First-principles data

Nb5Mo3 (P4/mmm), (110) surface, 11.3 Å film / PBEsol / N(E) within ~0.2 eV of EF 0.961 states/eV per atom
Ru4VZr5 (P4/mmm) / PBEsol (remark: not the ground state; doubtful) / N(E) within ~0.2 eV of EF 0.679 states/eV per atom
Ti3MoGa2 (P4/mmm), (110) surface, 11.3 Å film / HSEsol / N(E) within ~0.2 eV of EF 0.547 states/eV per atom
Nb2O8TiW(010) surface (Cmmm), 6.9 Å slab / r²SCAN / N(E) within ~0.2 eV of EF 0.530 states/eV per atom
Ag4Cu3(100) surface (I4mm), 7.1 Å slab / r²SCAN (remark: doubtful) / N(E) within ~0.2 eV of EF 0.304 states/eV per atom
Cu4Pd5W(110) surface (P4/mmm), 5.9 Å slab / r2SCAN+SOC (remark: doubtful) / N(E) within ~0.2 eV of EF 0.602 states/eV per atom
BaNi2SbSn(100) surface (P4/nmm), 6.8 Å slab / BEEF-vdW / N(E) within ~0.2 eV of EF 0.854 states/eV per atom
TiZn3(0001) surface (P6_3/mmc), 6.4 Å slab / PBEsol / N(E) within ~0.2 eV of EF 0.951 states/eV per atom
hcp Al (P63/mmc), (10-11) surface, 6.5 Å film / r2SCAN+D3(BJ)-ATM / N(E) within ~0.2 eV of EF 0.409 states/eV per atom
C2N2NbTi3(11-20) surface (R3m), 7.6 Å slab / r²SCAN / N(E) within ~0.2 eV of EF 0.402 states/eV per atom
MoV3 (Cmcm) / PBEsol / N(E) within ~0.2 eV of EF 1.307 states/eV per atom / modulus of rigidity (Hill average) 46.71 GPa / E_VRH 130.8 GPa / Hill-averaged Poisson ratio 0.400 / longitudinal wave velocity of the polycrystalline aggregate 6.046 km/s / transverse sound velocity vt of the polycrystalline aggregate 2.470 km/s
N4ScZr4 (I4/m) / r²SCAN / N(E) within ~0.2 eV of EF 0.359 states/eV per atom